First-principles data

TaVO₄ [F222] | PBEsol+DMFT (remark: not the ground state) | highest long-lived on-site d-electron moment in the paramagnetic (PM) phase: 1.945 μ_B | highest instantaneous on-site magnetic moment of the d electrons: 2.158 μ_B
AlMo₂Ti [F4̄3m] | PBEsol+DMFT | highest long-lived on-site d-electron moment in the paramagnetic (PM) phase: 0.225 μ_B | highest instantaneous on-site magnetic moment of the d electrons: 1.781 μ_B | mass enhancement factor: 1.165
HfCo₂Ge₂ [I4/mmm] | PBEsol+DMFT | highest long-lived on-site d-electron moment in the paramagnetic (PM) phase: 0.189 μ_B | highest instantaneous on-site magnetic moment of the d electrons: 1.385 μ_B | mass enhancement factor: 1.326
TiS (titanium(II) sulfide) [P6̄m2] | PBEsol+DMFT | highest long-lived on-site d-electron moment in the paramagnetic (PM) phase: 0.067 μ_B | highest instantaneous on-site magnetic moment of the d electrons: 1.576 μ_B | mass enhancement factor: 1.241
MnGa4 [Im-3m] | PBEsol+DMFT | highest long-lived on-site d-electron moment in the paramagnetic (PM) phase: 0.696 μ_B | highest instantaneous on-site magnetic moment of the d electrons: 2.014 μ_B | mass enhancement factor: 1.742
HfMoP [P-62m] | PBEsol+DMFT | highest long-lived on-site d-electron moment in the paramagnetic (PM) phase: 0.089 μ_B | highest instantaneous on-site magnetic moment of the d electrons: 1.701 μ_B | mass enhancement factor: 1.080
CoTa₅ [P2/m] | PBEsol+DMFT | highest long-lived on-site d-electron moment in the paramagnetic (PM) phase: 0.521 μ_B | highest instantaneous on-site magnetic moment of the d electrons: 1.552 μ_B | mass enhancement factor: 1.439
MoSi₅Ge₆ [P3m1] | PBEsol+DMFT | highest long-lived on-site d-electron moment in the paramagnetic (PM) phase: 1.016 μ_B | highest instantaneous on-site magnetic moment of the d electrons: 2.100 μ_B | mass enhancement factor: 1.753
Zn₂Fe₂OSe₃ [C222] | PBEsol+DMFT | highest long-lived on-site d-electron moment in the paramagnetic (PM) phase: 2.720 μ_B | highest instantaneous on-site magnetic moment of the d electrons: 2.898 μ_B
AlZnRh₂ [Fm3̄m] | PBEsol+DMFT | highest long-lived on-site d-electron moment in the paramagnetic (PM) phase: 0.052 μ_B | highest instantaneous on-site magnetic moment of the d electrons: 1.100 μ_B | mass enhancement factor: 1.101
V2O [P-3m1] | PBEsol+DMFT | highest long-lived on-site d-electron moment in the paramagnetic (PM) phase: 0.318 μ_B | highest instantaneous on-site magnetic moment of the d electrons: 1.866 μ_B | mass enhancement factor: 1.495
V2In [I4/mmm], -3% biaxial strain in the (001) plane | PBEsol+DMFT | highest long-lived on-site d-electron moment in the paramagnetic (PM) phase: 0.235 μ_B | highest instantaneous on-site magnetic moment of the d electrons: 1.911 μ_B | mass enhancement factor: 1.349
AgPd₂Zr [I4/mmm] | PBEsol+DMFT | highest long-lived on-site d-electron moment in the paramagnetic (PM) phase: 0.008 μ_B | highest instantaneous on-site magnetic moment of the d electrons: 0.727 μ_B | mass enhancement factor: 1.005
half-Heusler BiRhTi | PBEsol+DMFT | highest long-lived on-site d-electron moment in the paramagnetic (PM) phase: 0.035 μ_B | highest instantaneous on-site magnetic moment of the d electrons: 1.601 μ_B
CrC (chromium monocarbide) [Fm3̄m], +0.8% equibiaxial strain in (110) | PBEsol+DMFT | highest long-lived on-site d-electron moment in the paramagnetic (PM) phase: 0.731 μ_B | highest instantaneous on-site magnetic moment of the d electrons: 2.035 μ_B | mass enhancement factor: 1.780
GaNiPt₂ [P4/mmm], under +4.5% shear between [001] and [100] | PBEsol+DMFT | highest long-lived on-site d-electron moment in the paramagnetic (PM) phase: 0.341 μ_B | highest instantaneous on-site magnetic moment of the d electrons: 1.042 μ_B | mass enhancement factor: 1.750
CuNb₂CS₂ [P3m1], -1% equibiaxial strain in (112̄0) | PBEsol+DMFT | highest long-lived on-site d-electron moment in the paramagnetic (PM) phase: 0.085 μ_B | highest instantaneous on-site magnetic moment of the d electrons: 1.674 μ_B | mass enhancement factor: 1.065
ZrTiSnS6 [P3m1], +1% uniaxial strain along [11-20] | PBEsol+DMFT | highest long-lived on-site d-electron moment in the paramagnetic (PM) phase: 0.043 μ_B | highest instantaneous on-site magnetic moment of the d electrons: 1.414 μ_B
Fe3Cu [I4/mmm] | PBEsol+DMFT | highest long-lived on-site d-electron moment in the paramagnetic (PM) phase: 2.000 μ_B | highest instantaneous on-site magnetic moment of the d electrons: 2.471 μ_B
HfTiZr6 [Cmmm] | PBEsol+DMFT | highest long-lived on-site d-electron moment in the paramagnetic (PM) phase: 0.475 μ_B | highest instantaneous on-site magnetic moment of the d electrons: 1.706 μ_B | mass enhancement factor: 1.085
NiTe₅ [P2/m] | PBEsol+DMFT | highest long-lived on-site d-electron moment in the paramagnetic (PM) phase: 0.081 μ_B | highest instantaneous on-site magnetic moment of the d electrons: 1.011 μ_B | mass enhancement factor: 1.087
Cu₃V₂O₈ (copper(II) orthovanadate) [P1̄] | PBEsol+DMFT | highest long-lived on-site d-electron moment in the paramagnetic (PM) phase: 0.833 μ_B | highest instantaneous on-site magnetic moment of the d electrons: 0.938 μ_B
Cs2RbRhCl6 [Fm-3m], +4.5% shear strain between [110] and [001] | PBEsol+DMFT | highest long-lived on-site d-electron moment in the paramagnetic (PM) phase: 0.035 μ_B | highest instantaneous on-site magnetic moment of the d electrons: 1.082 μ_B
NiRhMg₄ [I422] | PBEsol+DMFT | highest long-lived on-site d-electron moment in the paramagnetic (PM) phase: 0.039 μ_B | highest instantaneous on-site magnetic moment of the d electrons: 0.887 μ_B | mass enhancement factor: 1.100
AlZnTi₂ [I4/mmm] | PBEsol+DMFT | highest long-lived on-site d-electron moment in the paramagnetic (PM) phase: 0.380 μ_B | highest instantaneous on-site magnetic moment of the d electrons: 1.707 μ_B | mass enhancement factor: 1.431
FeB-type manganese monoboride [Pnma], -2% equibiaxial strain in (100) | PBEsol+DMFT | highest long-lived on-site d-electron moment in the paramagnetic (PM) phase: 1.107 μ_B | highest instantaneous on-site magnetic moment of the d electrons: 2.179 μ_B | mass enhancement factor: 2.587
CoZn₂MnSe₄ [P4̄2m], uniaxial ε_[001] = +1.5%, ε_⊥ = 0 | PBEsol+DMFT | highest long-lived on-site d-electron moment in the paramagnetic (PM) phase: 4.690 μ_B | highest instantaneous on-site magnetic moment of the d electrons: 4.722 μ_B
NiSi₂ (nickel disilicide) [Fm3̄m], -1% equibiaxial strain in (001) | PBEsol+DMFT | highest long-lived on-site d-electron moment in the paramagnetic (PM) phase: 0.000 μ_B | highest instantaneous on-site magnetic moment of the d electrons: 0.972 μ_B | mass enhancement factor: 1.061
ZnNiRuY₂ [Imm2], +2% equibiaxial strain in (001) | PBEsol+DMFT | highest long-lived on-site d-electron moment in the paramagnetic (PM) phase: 0.093 μ_B | highest instantaneous on-site magnetic moment of the d electrons: 1.453 μ_B | mass enhancement factor: 1.140
RhLiF₆ [R3̄] | PBEsol+DMFT | highest long-lived on-site d-electron moment in the paramagnetic (PM) phase: 1.671 μ_B | highest instantaneous on-site magnetic moment of the d electrons: 2.032 μ_B
Mn₃CoB₂ [Fmm2], in the PdMn₃B₂ lattice | PBEsol+DMFT | highest long-lived on-site d-electron moment in the paramagnetic (PM) phase: 2.588 μ_B | highest instantaneous on-site magnetic moment of the d electrons: 3.055 μ_B
Mo₂WTaN₄ [P3̄m1], at p = 6 GPa | PBEsol+DMFT | highest long-lived on-site d-electron moment in the paramagnetic (PM) phase: 0.075 μ_B | highest instantaneous on-site magnetic moment of the d electrons: 1.673 μ_B | mass enhancement factor: 1.048